- Mn2Li14O9 (P-3), +2% biaxial strain in the (0001) plane: r2SCAN+rVV10 volume per atom 9 Å³ per atom
- ordered In0.6Ga0.4Sb (I-4m2), +4.5% shear strain between [110] and [001]: SevenNet-l3i5 (machine-learned potential) E(ε) − E(0) 3.596 meV per atom, shear component of the stress tensor 0.758 GPa
- CdAl5 (Pmma): HSE06 (remark: doubtful: it includes the strain energy of another functional's geometry) E_form 0.1 eV per atom
- Cu3PtNi3 (R3m): EAM (force field) modulus of rigidity (Hill average) 59.69 GPa, E_VRH 157.6 GPa, C11 244.9 GPa, C12 107.7 GPa, C13 85.56 GPa, C33 264.2 GPa
- Ti6MoFe (I4/mmm), +2.25% uniaxial strain along [001]: rMS-RPBEl mean density of states in a window of roughly ±0.2 eV centred on E_F 1.268 states/eV per atom
- Sn4InNi2Au (P-3m1): vdW-DF3-opt2 computed electronic band gap 0.0 eV
- ordered LaCd3Si0.5Ge0.5 (Amm2): HISS computed electronic band gap 0.0 eV
- ordered ZnS0.75Te0.125Se0.125 (Pm): PET-OMAD-S (machine-learned potential) (remark: without LO-TO splitting) maximum zone-center phonon frequency (no LO-TO splitting) 331 cm-1